Within r2SCAN+rVV10, SnCdRb2Te4 [I-42m] is found to have an energy separation between the two highest valence bands of 0.00 eV.